Computed values

## TaNbO4 (#14), uniaxial strain ε = -1.5% along [100]
r2SCAN results
theoretical bandgap energy: 0.00 eV

## SiSnO4 (P-4m2)
PBEsol results
remark: doubtful
theoretical bandgap energy: 1.32 eV

## ScInO3 (#155), (0001) biaxial strain, ε = -4.5%
PBEsol0 results
theoretical bandgap energy: 5.40 eV

## SnHgS2 (#123)
vdW-DF-C09 results
theoretical bandgap energy: 0.00 eV